* rubidium lead bromide (Pnma, no. 62): r2SCAN meta-GGA V/N 36.1 Å3/atom
* BaPd4Ag (Cmmm, no. 65): r2SCAN meta-GGA magnetization M 0.00 μB per atom
* SrCd2As2 (P-3m1, no. 164): r2SCAN meta-GGA D_calc 5.93 g/cm^3, energy above the lowest-energy combination of other phases -92 meV per atom, energy of cohesion 2.72 eV per atom
* RbSbBrF3 (P-1, no. 2): DFT (PBE) D_calc 3.87 g/cm^3, energy above the lowest-energy combination of other phases -5 meV per atom, energy of cohesion 3.57 eV per atom [experiment: density 4.23 g/cm³ (triclinic, single crystal, measured density)]
* NaBa2NCl2 (P-3m1, no. 164): r²SCAN+rVV10 magnetization M 0.00 μB per atom
* LiMnF4 (P21/c), element: Li: r²SCAN+U average binding energy of the Li atoms 5.79 eV per atom, mean deinsertion voltage from the starting composition to the Li-free host 5.79 V, volume expansion on Li insertion, relative to the empty host 11.9 %, energy above competing phases after complete Li removal 43 meV per atom, V_avg for complete Li removal 5.79 V
* ordered K0.5Na0.5Te (Pmma, no. 51): r²SCAN+rVV10 bulk elastic modulus 17 GPa
* CaYMn2O6 (P2_1/m, no. 11): r²SCAN+U enthalpy of formation -2.81 eV per atom
* Ba2PbWO6 (R-3, no. 148): HSEsol calculated band-gap energy 2.91 eV
* GdPt2HgIn6 (I4/mmm, no. 139): r2SCAN meta-GGA magnetization M 0.00 μB per atom
* HfMnP (P-62m, no. 189): DFT (PBEsol) enthalpy of formation -1.06 eV per atom
* sodium yttrium carbonate (P-31c, no. 163): HSE06 hybrid DFT calculated band-gap energy 6.23 eV
* Cs3NiO2(O2)2 (P-1): r²SCAN+U (remark: the magnetic order is undecided) magnetization M 0.30 μB per atom
* barium monoferrite (I-4, no. 82): r²SCAN+U D_calc 4.29 g/cm^3 [experiment: BaFe2O4 (hexagonal, P63/mmc): density 4.78 g/cm³ (298 K, X-ray)]
* NaTlO2 (R-3m): r2SCAN meta-GGA enthalpy of formation -1.22 eV per atom
* NaCaBN2 (Cmcm, no. 63): r2SCAN meta-GGA V/N 13.5 Å3/atom
* Cs2Zn3PbSb4 (C222): r2SCAN meta-GGA enthalpy of formation -0.29 eV per atom
* zinc-blende magnesium selenide (F-43m, no. 216): HSE06 hybrid DFT calculated Eg^dir 3.67 eV [experiment: band gap 4.0 eV (zincblende)]
* ZrSiO4 (I41/amd): HSE06 hybrid DFT calculated Eg^dir 6.77 eV, D_calc 4.66 g/cm^3, energy above the lowest-energy combination of other phases -20 meV per atom [experiment: density 4.7 g/cm³ (α)]
* CuFe2S3Br (Cm): r2SCAN meta-GGA largest atomic magnetic moment 3.38 μB, μ_0M_s 0.00 T, energy by which FM order is favored over the best competing order -461 meV per magnetic atom
* zircon-type terbium arsenate: DFT (PBE) enthalpy of formation -2.37 eV per atom
* MgV2O5 (Cmcm, no. 63): r²SCAN+U D_calc 3.39 g/cm^3, energy above the lowest-energy combination of other phases 20 meV per atom
* NiGeO3 (R3c, no. 161): r²SCAN+U largest atomic magnetic moment 1.68 μB, μ_0M_s 0.00 T, energy by which FM order is favored over the best competing order -2 meV per magnetic atom
* LiOsO4 (C2/m, no. 12): r²SCAN+rVV10 magnetization M 0.00 μB per atom
* ZrAl (P-6m2, no. 187): PBEsol, harmonic PBEsol frequency of the lowest zone-center optical mode (imaginary given as negative) 84 cm⁻¹, highest Γ-point phonon frequency without LO-TO splitting (PBEsol) 423 cm⁻¹, PBEsol-calculated frequency of the lowest-lying cell-doubling phonon (negative for an unstable mode) 47 cm⁻¹, most negative imaginary-mode wavenumber calculated with the PBEsol functional (0 if none) 0 cm⁻¹, highest phonon frequency calculated with PBEsol 423 cm⁻¹, average phonon frequency (PBEsol) 203 cm⁻¹
* lithium tetrafluoroborate (P-43m, no. 215): DFT (PBE) enthalpy of formation -2.89 eV per atom [experiment: LiBF4 (P3121): formation enthalpy -1838.4 kJ/mol (298 K)]
* copper(I) fluoride (P3_121, no. 152): r²SCAN+D4 enthalpy of formation -1.12 eV per atom
* BaMg2CdPb2 (Amm2, no. 38): r2SCAN meta-GGA D_calc 6.30 g/cm^3, energy above the lowest-energy combination of other phases 62 meV per atom, energy of cohesion 2.40 eV per atom, DOS at EF 0.201 per eV per atom
* LuFe2O4 (Cm, no. 8): r²SCAN+U enthalpy of formation -2.40 eV per atom
* LuUO4 (P4/mbm): r2SCAN meta-GGA enthalpy of formation -3.76 eV per atom
* RbBrF6 (Fm-3m): PBE0 V/N 26.0 Å3/atom
* Y2AuZn (P4/mmm, no. 123), treated as non-magnetic: r2SCAN meta-GGA enthalpy of formation -0.66 eV per atom